{"compound": "the reaction NH3* → NH2* + H* on Ru(0001) precovered with 1.3 (Cp) per nm²", "system": "1.59 nm² cell", "method": "optB88-vdW//rev-vdW-DF2", "remark": "the same calculation in rev-vdW-DF2 missed its lab check on clean surfaces' barriers; the clean surface's cell may differ in width", "transition-state energy relative to that on the clean surface, both referenced to the gas phase [eV]": 0.10}
{"compound": "reaction MoCp(CO)2(NO)* → MoCp(CO)(NO)* + CO* on Mo(110) precovered with 1.1 (Cp) per nm²", "system": "1.75 nm² cell", "method": "r2SCAN+rVV10//rev-vdW-DF2", "remark": "the same calculation in rev-vdW-DF2 missed its lab check on clean surfaces' barriers; the barrier may be too high, as the path starts above the reactants' lowest state; the clean surface's value is doubtful", "transition-state energy relative to that on the clean surface, both referenced to the gas phase [eV]": 0.14}